Simulation summary

formula; space group; case; theory; remark; result; measured
Li4Ir; P4/mcc; -; r²SCAN+rVV10; -; magnetic moment 0.00 μB/atom; -
PdAg3; I4/mmm; (100) surface; r²SCAN; -; work function 4.48 eV; -
TlInSe; P31m; -; r²SCAN+rVV10; -; bulk modulus 26 GPa; -
InAl7Ti8N16; P-1, No. 2; spin polarization neglected; r²SCAN; -; "density 5.13 g/cm³; cohesive energy 5.85 eV/atom; states at Fermi level 0.341 per eV per atom"; -
Ga8Nb7SbO32; Cm; -; r²SCANh; -; computed band gap 4.79 eV; -
SrCO2; Imm2; -; r²SCAN; -; "density 3.49 g/cm³; cohesive energy 5.63 eV/atom"; -
Ti3MoIr2(01-12); P-3m1, No. 164; -; r²SCAN; -; work function 3.75 eV; -
Ca5ZnO6; C2/m, No. 12; -; the Bethe-Salpeter equation (on r²SCAN's bands); -; "binding energy of the lowest singlet exciton by the Bethe-Salpeter equation 0.384 eV; separation of the lowest singlet from the first that isn't dark 0.000 meV"; -
Cu2Al2Se3S; C2, No. 5; -; HSEsol; -; magnetic moment 0.00 μB/atom; -
Cr3IrN(100); Pm-3m, No. 221; -; r²SCAN; -; "adsorption energy of H by r2SCAN -0.64 eV; adsorption energy of CO by r2SCAN -2.353 eV; adsorption energy of H less that of CO by r2SCAN 1.71 eV"; -
YZr4N4; I4/m; (110) surface; r²SCAN+rVV10; -; work function 2.65 eV; -
Bi8Sb7PO32; P-1; -; r²SCAN; -; "density 8.32 g/cm³; energy above competing phases 75 meV/atom; cohesive energy 4.19 eV/atom"; -
luzonite-type In3GaAs4; P-43m; interstitial Cd; a hydrogen-like model (on r²SCAN+rVV10's band mass); a hydrogen-like estimate; "defect's donor level, below the conduction-band bottom 0.00 eV; defect's deepest level, from the nearer band edge 0.01 eV"; -
Li2Ba5W3O15; P63mc; -; r²SCAN+rVV10; -; magnetic moment 0.00 μB/atom; -
Ba2Sn3S8; Pc, No. 7; -; r²SCAN; -; "electron self-trapping energy 0.57 eV; depth of the self-trapped electron's level 1.73 eV; self-trapping energy of an electron on a metal or metalloid 0.57 eV"; -
Ti5VC3; C2/m; -; r²SCAN; -; "shear modulus 66 GPa; Young's modulus 172 GPa"; -
chalcopyrite Ga2AsP; I-42d; (211) surface; r²SCAN+rVV10; -; surface energy 1.09 J/m2; -
In2SiS4; C2/m; -; r²SCAN; -; "shear modulus 31 GPa; Young's modulus 79 GPa"; -
SrZr2Rh3; P4/mmm, No. 123; -; r²SCAN; -; formation energy -0.70 eV/atom; -
Au3F8; P2_1/c, No. 14; -; r²SCAN+D4; -; formation energy -1.13 eV/atom; -
La2ThB6C3(0001); R-3m, No. 166; -; the study of adsorption in HSE06 (starting from r²SCAN's structures); -; adsorption energy of O by HSE06 -2.55 eV; -
CaMnFeGe2; P4/nmm, No. 129; -; r²SCAN; -; bulk modulus 75 GPa; -
ZnGaAlO4; Imma; -; r²SCAN+U, scaled to measurement; -; energy of Mn²⁺'s emission from r2SCAN+U 2.46 eV; -
PdIn7As8S32; C2, No. 5; -; r²SCAN+rVV10; -; bulk modulus 23 GPa; -
Sr2MgBi2; Cmc21; -; HSE; -; computed band gap 1.01 eV; -
Na32Mn7SnO32; P1; -; r²SCAN+U; -; bulk modulus 58 GPa; -
Gd2Ti2O7; Fd-3m; -; HSE; -; computed band gap 4.47 eV; band gap = 3.5 eV (cubic pyrochlore)
Hf2C; P-3m1, No. 164; -; DFT-LDA; -; magnetic moment 0.00 μB/atom; -
NdTa2N4; Pnma; neutral N vacancy; r²SCAN; 4f moments left out; change of the net moment by a vacancy 0.00 μB; -
Li2C2O4; P2_1/c, No. 14; -; r²SCAN+rVV10; -; "shear modulus 31 GPa; Young's modulus 77 GPa"; -
Sc3Te(131); Cmcm, No. 63; -; r²SCAN; -; work function 3.34 eV; -
InAlSb2; P-4m2; -; r²SCAN+rVV10; -; static permittivity that screens a point charge 13.7; -